First-principles data

Calculations on Ni13Fe3 (space group #123) with r²SCAN yield a current spin polarization P (majority minus minority) of 76 %, an ωp,min over all directions of 5.98 eV, an intraband plasma frequency maximised over crystal directions of 6.11 eV, a resistivity–mean free path product of 9.2 10⁻¹⁶ Ω m², a resistivity–mean free path product along the most favorable axis of 8.4 10⁻¹⁶ Ω m² and a product of bulk resistivity and mean free path along the least favourable axis of 11.3 10⁻¹⁶ Ω m².